{"compound": "Ru2Ti", "space_group": "Cmmm", "method": "optB88-vdW", "density of states within about 0.4 eV of the Fermi energy [states/eV per atom]": 1.146}
{"compound": "Nb5Pd2V5", "space_group": "Pmmm", "system": "1/1 superlattice", "method": "AM05", "density of states within about 0.4 eV of the Fermi energy [states/eV per atom]": 1.175}
{"compound": "CoCuNiSn", "space_group": "Amm2", "system": "1/1 superlattice", "method": "r2SCAN", "density of states within about 0.4 eV of the Fermi energy [states/eV per atom]": 0.640, "spin polarization near the Fermi level [%]": -40.46, "highest spin magnetic moment among all atomic sites [Bohr magnetons]": 1.452}
{"compound": "Ag2Au8NbTa", "space_group": "P4/mmm", "system": "1/1 superlattice", "method": "GAM", "density of states within about 0.4 eV of the Fermi energy [states/eV per atom]": 0.528}